1. bare tetragonal SrTiO3(001), SrO-ended, etch step CF3I(g) → CF3 (on 1 O and 2 Sr) + I (on 2 Sr) (CF3I breaking its C-I bond), 1.21 nm² cell: HSE06-D3(BJ)//r2SCAN+rVV10 (remark: not checked against measurements) energy barrier from the adsorbed state 2.01 eV, transition-state energy vs. reactants at infinite separation 0.93 eV, backward reaction barrier 4.88 eV